Computed values

Formula; System; Functional; Remark; Segregation energy from an interstitial site in bulk MoSi2 (negative if bound) (most stable site) [eV]
interstitial H solute at the symmetric tilt grain boundary of C11b MoSi2 with boundary plane (103) and tilt axis [010]; one solute atom per 0.99 nm²; DFT-r2SCAN; not checked against measurements; 0.00